Computed values

## YSc2N3 in #71, (010) facet, 4.6 Å film
DFT-PBEsol results
calculated band gap: 0.4 eV

## sodium yttrium chloride in #148
HSE06@PBE results
calculated band gap: 7.0 eV

## ilmenite-type magnesium metasilicate, (0001) facet, 9.2 Å film
DFT-r2SCAN results
calculated band gap: 4.7 eV
observed: bulk MgSiO3 (enstatite, Pbca): band gap 8.8 eV (300 K, normal-incidence specular reflectance)

## AlGa3P2As2 in Pm
DFT-PBEsol results
calculated band gap: 1.2 eV

## NiRu in #123
r²SCAN+rVV10 results
calculated band gap: 0.0 eV

## ZrSiC2 in #156
DFT-PBE results
calculated band gap: 0.7 eV

## ε-diindium trisulfide, (0001) facet, 5.9 Å film
DFT-PBEsol results
calculated band gap: 1.3 eV
observed: bulk In2S3 (β, I41/amd): band gap 2.0 eV (direct)

## In2NP in #156
WC results
calculated band gap: 0.0 eV